Calculated properties

1. B2 TiRu in #221: DFT-LDA DOS near EF (about ±0.4 eV) 0.304 states/eV per atom
2. SrAu4Sb in F-43m, neutral Sr vacancy, 24-atom cell: DFT (PBEsol) DOS near EF (about ±0.4 eV) 0.396 states/eV per atom
3. Sr2IrNiO6 in I4/m, (100) surface, 8.2 Å film: DFT (PBEsol) surface energy γ 1.16 J/m2
4. Ti₃Pd₂Al₂ in #166, neutral Ti vacancy (next to 6 Al, 6 Pd and 2 Ti), 28 atoms per supercell: DFT (PBEsol) DOS near EF (about ±0.4 eV) 0.825 states/eV per atom, spin polarisation of the electronic states near the Fermi level 8.56 %, net magnetic moment of the simulation cell (spin only) 6.528 Bohr magnetons, maximum local spin moment 1.022 Bohr magnetons
5. HfPt₄Se₉Te in #156, neutral Te antisite on the Se site (site 4 of 9), 45 atoms per supercell: DFT (r2SCAN) DOS near EF (about ±0.4 eV) 0.215 states/eV per atom
6. Ti₄CP₂N in #164: HSE12s DOS near EF (about ±0.4 eV) 0.321 states/eV per atom
7. CeGa₂ in #191, (11-20)-oriented surface, slab thickness = 8.4 Å: DFT (PBEsol) work function 3.96 eV
8. Hf₄CuP in #124, (101)-oriented surface, slab thickness = 4.0 Å: MACE-MPA-0 (machine-learned potential) surface energy γ 1.70 J/m2
9. CoPd in R-3m: DFT (PBEsol) DOS near EF (about ±0.2 eV) 1.000 states/eV per atom, mean Fermi velocity ⟨vF⟩ 3.408 10⁵ m/s, spin polarisation of the electronic states near the Fermi level -58.98 %, maximum local spin moment 1.868 Bohr magnetons [measured: CoPd (phase not stated): ordered moment 2 μB (for Co, neutron diffraction)]
10. HfZr₂TiS₈ in #6, two-dimensional crystal, layer number N = 1: HISS calculated Eg^dir 1.986 eV, hole effective mass (harmonic mean over directions) 0.259 m0
11. Sc₄Y₄As₄BiSb₃ in #160: PET-OMat-S (machine-learned potential) elastic constant C44 51.60 GPa, highest Γ-point phonon frequency of the simulation cell 227.2 cm-1, energy relative to the composition-weighted average of ScYAsSb and ScYAsBi in their R3m forms 1.370 meV/atom, ν (Hill average) 0.272, vL (polycrystal) 4.469 km/s, transverse wave speed cT in a polycrystalline solid 2.500 km/s
12. Sr₃Zn₃SiGe₂ in #155: r2SCAN+D3(BJ) (remark: doubtful: it includes the strain energy of another functional's geometry) energy relative to the composition-weighted average of SrZnSi and SrZnGe in their P-6m2 forms -0.344 meV/atom
13. Ti₂Pt₂InSb in #122, neutral Ti antisite on the Pt site, 24 atoms per supercell: DFT (r2SCAN) average nearest-neighbor outward relaxation at the defect site 0.030 Å, max. displacement of host atoms 0.087 Å
14. BaV₂F₁₂ in #1, two-dimensional crystal, layer number N = 1: r2SCAN+rVV10 calculated band-gap energy 3.51 eV
15. A15 V3Ir in Pm-3n: DFT (PBEsol) DOS near EF (about ±0.4 eV) 0.804 states/eV per atom
16. Pd₄NiCuSn₂ in #47, Ag substituting for Ni, 1/4 substitution: MS1 DOS near EF (about ±0.4 eV) 0.414 states/eV per atom
17. CaScCuSe₃ in #11, (010)-oriented surface, slab thickness = 7.7 Å: hybrid DFT (HSE06) ionization potential (IP) 5.67 eV
18. La₄GeP₂ in #63: DFT (PBEsol) compression modulus 61 GPa
19. LaTi2Ga4 in I4/mmm, (100) surface, 13.7 Å film: DFT (r2SCAN) surface energy γ 1.43 J/m2
20. Sr₂NiCu in #160, (11-20)-oriented surface, slab thickness = 6.2 Å: DFT (PBEsol) surface energy γ 0.76 J/m2
21. Sn₂Se₃Te in #6: HSE06+D3 cell length a 6.455 Å, b-axis length 3.893 Å, c 6.718 Å, ρ_calc 5.921 g/cm^3, ⟨dNN⟩ 2.736 Å, lattice angle β of the conventional cell 90.07 deg
22. Ti2TaMo2 in R-3m, (0001) surface, 13.9 Å film: r2SCAN+SOC surface energy γ 2.48 J/m2
23. MnFeGa in #107: PET-OMat-S (machine-learned potential) E_form -0.06 eV atom⁻¹
24. ZrAuIn in #186, Hf substituting for Zr, 1/12 substitution: DFT (r2SCAN) cell length a 4.590 Å, c 6.922 Å, ⟨d⟩ from the doped site to its 14 NNs 3.219 Å, change in cell volume per atom -0.099 %